DFT results

Ag4K2S3 (space group C2/m, #12), point defect v_Ag⁰, silver chemical potential at its upper limit by r2SCAN → formation energy E_f 0.15 eV
RuZnO4 (space group P2/c, #13), point defect v_O⁰, oxygen chemical potential at its upper limit by r²SCAN+U → formation energy E_f 0.94 eV
MgGeTeO6 (space group P-31c, #163), point defect v_O⁰, oxygen chemical potential at its upper limit by r2SCAN → formation energy E_f 3.18 eV
RuRb2ONI5 (space group Pnma, #62), point defect v_Ru⁰, ruthenium chemical potential at its upper limit by r²SCAN+rVV10 → formation energy E_f 3.25 eV
In2PbS4 (space group Pnma, #62), point defect v_In⁰, indium chemical potential at its upper limit by r2SCAN → formation energy E_f 3.99 eV
In2GeSe4 (space group C2/m, #12), point defect v_Se⁰, selenium chemical potential at its upper limit by r²SCAN+rVV10 → formation energy E_f 1.64 eV
Mo3Zn2K2O12 (space group P21/c, #14), point defect v_Zn⁰, zinc chemical potential at its upper limit by r²SCAN+U → formation energy E_f 6.08 eV
Zn2Cd2Te3Se (space group C2, #5), point defect v_Cd⁰, cadmium chemical potential at its upper limit by r²SCAN+rVV10 → formation energy E_f 2.77 eV
cubic Dy2O3, point defect v_O⁰, oxygen chemical potential at its upper limit by r2SCAN → formation energy E_f 7.09 eV
Tl5Ho3 (space group Cmcm, #63), point defect v_Tl⁰, thallium chemical potential at its upper limit by r2SCAN → formation energy E_f 0.57 eV
VTiN (space group P4/nmm, #129), point defect Va_N⁰, nitrogen chemical potential at its upper limit by r2SCAN → formation energy E_f 3.90 eV
ordered Mg0.5Zn0.5S (space group Pna21, #33), point defect v_Zn⁰, zinc chemical potential at its upper limit by r²SCAN+rVV10 → formation energy E_f 4.86 eV
Li2MgGeTe4 (space group I-42m), neutral Te vacancy, Te-rich by r2SCAN → formation energy E_f 1.72 eV
Cd2Ag3F7 (space group Cmc21, #36), point defect v_Ag⁰, silver chemical potential at its upper limit by r²SCAN+rVV10 → formation energy E_f 0.97 eV
SnHf3N (space group Cmcm, #63), point defect v_N⁰, nitrogen chemical potential at its upper limit by r2SCAN → formation energy E_f 4.21 eV
SbAs3Se6 (space group P21/m, #11), point defect v_As⁰, arsenic chemical potential at its upper limit by r²SCAN+rVV10 → formation energy E_f 1.28 eV
Mo4Gd4O11 (space group Pbam, #55), point defect v_Mo⁰, molybdenum chemical potential at its upper limit by r²SCAN+U → formation energy E_f 1.83 eV
Mn2SiO4 olivine, point defect v_O⁰, oxygen chemical potential at its upper limit by r2SCAN → formation energy E_f 5.57 eV
Cu2SiTeS2 (space group Imm2), neutral Cu vacancy, Cu-rich by r2SCAN → formation energy E_f 0.15 eV
Sn5SrBa4O15 (space group P4/mmm, #123), point defect v_O⁰, oxygen chemical potential at its upper limit by r2SCAN → formation energy E_f 4.06 eV
TiNi4GeO8 (space group F-43m, #216), point defect v_O⁰, oxygen chemical potential at its upper limit by r²SCAN+U → formation energy E_f 4.45 eV
ordered Ga0.75Al0.25P (space group P-43m, #215), point defect v_Ga⁰, gallium chemical potential at its upper limit by r2SCAN → formation energy E_f 4.94 eV
CoNbGe (space group Pnma, #62), point defect v_Nb⁰, niobium chemical potential at its upper limit by r2SCAN → formation energy E_f 2.77 eV
ZnLa2O4 (space group Pnma, #62), point defect v_O⁰, oxygen chemical potential at its upper limit by r2SCAN → formation energy E_f 4.51 eV